formula, system, method, remark, result
unsupported (011) nanosheet comprising 6 cationic layers of orthorhombic Pca21-ZrO₂, "polarized along c, with F⁻ adsorbates on the positive surface and fluorine substituted for oxygen on the negative, each at a coverage of 1 per 38 Å²", one-shot HSE06 on r²SCAN+rVV10 orbitals and geometries, this method missed its lab check; the k-mesh can miss a band edge, depth of the bulk valence band maximum below the vacuum level of the positive polar face 9.21 eV; ionization energy (IE) from the bulk VBM at the face with negative polarization charge 7.35 eV
amorphous InGaZnO4 (cooled at 270 K/ps), "O atom (bonded to 1 Ga and 2 Zn; 3.45 Å from the defect) at an O vacancy holding one H (charge +1; as H on metal; the missing O was bonded to 1 Ga and 3 Zn; nearest metals Ga at 1.8 Å, Zn at 2.1 Å, Zn at 2.3 Å, Zn at 2.8 Å and Zn at 2.9 Å)", HSE06 on r²SCAN geometries, such values missed their lab check; a learned potential made the glass, nuclear quadrupole coupling constant C_Q of ¹⁷O 3.99 MHz